Compound	Symmetry	System	Method	Remark	Result
NbAlO$_4$	I4$_1$/a	-	DFT (r2SCAN)	-	directionally averaged hole effective mass (harmonic mean) 1.034 m_0
GaTlS$_2$	P$\bar{6}$m2	-	PBE+D3(BJ)	doubtful: the gap is so narrow that the bands may be inverted	directionally averaged hole effective mass (harmonic mean) 0.125 m_0
In$_5$Y$_3$N$_8$	Cmm2	+2.4% biaxial strain parallel to (001)	rVV10	doubtful	directionally averaged hole effective mass (harmonic mean) 0.543 m_0
WSnO$_5$	Pmn2$_1$	ε_[100] = -3%, uniaxial	DFT-PBE	-	directionally averaged hole effective mass (harmonic mean) 2.388 m_0; energy difference ΔE with respect to the unstrained lattice 9.719 meV/atom; σ (uniaxial, tension positive) -6.935 GPa
Na2H6SnSe6	-	sheet	PBEsol+D3(BJ)	-	directionally averaged hole effective mass (harmonic mean) 1.608 m_0
GeF2	P212121	-	GLLB-SC	-	directionally averaged hole effective mass (harmonic mean) 1.977 m_0
HfSrO$_3$	Cmcm	-	DFT-PBE	doubtful	directionally averaged hole effective mass (harmonic mean) 1.814 m_0
SnGeO$_4$	Pmn2$_1$	ε = +1.5% along [100], all other strain components zero	revPBE+D3	-	directionally averaged hole effective mass (harmonic mean) 1.556 m_0